Computed values

With r²SCAN, we obtain for the (010) surface of SrMg2Ga2N4 [Cm] (ending in SrMg2Ga2N4 over SrMg2Ga2N4) an E$_{SS}$ − E$_{V}$ (filled surface states) of 0.27 eV, an empty surface state depth below E$_{C}$ of 0.40 eV and a directionally averaged tensile surface stress of 0.3 N/m.
Calculations on the (1 0 -1) surface of CaCO$_{3}$ [P-1] (top layer 2 O, then C) with r²SCAN yield an E$_{SS}$ − E$_{V}$ (filled surface states) of 0.47 eV and a directionally averaged tensile surface stress of 0.5 N/m.